Calculations on CuO3Zn2 (I-4m2, #119) with DFT (PBEsol) (remark: doubtful) yield a lattice parameter c of 13.74 angstrom.

Calculations on Ga3N8V3 (P-6, #174) ([11-20] axis strained uniaxially by -0.8%) with DFT (PBEsol) yield a lattice parameter c of 3.139 angstrom, a density of 4.388 g cm⁻³, an avg. NN distance rNN of 1.788 angstrom, a minimum first-shell distance around V of 1.730 angstrom, a largest V–ligand distance in the first coordination shell of 1.865 angstrom and an average lateral strain of 0.295 %.